We ran r2SCAN+rVV10 on cubic ZnMnCr$_{4}$Te$_{8}$ in F$\bar{4}$3m and found that its site-averaged Mn spin moment (incl. induced contributions) is 5 Bohr magnetons and its site-averaged Cr spin moment (incl. induced contributions) is 3 Bohr magnetons. We ran DFT-r2SCAN on tetragonal CaRh$_{2}$Cu$_{4}$ in I4/mmm and found that its site-averaged Rh spin moment (incl. induced contributions) is 0.58 Bohr magnetons. When tetragonal SrMnNiP$_{2}$ in I$\bar{4}$m2 is calculated with DFT-r2SCAN, the site-averaged Mn spin moment (incl. induced contributions) is 2.99 Bohr magnetons. We ran r2SCAN+rVV10 on orthorhombic BaLaNiTe$_{3}$ in Cmcm and found that its site-averaged Ni spin moment (incl. induced contributions) is 1 Bohr magnetons.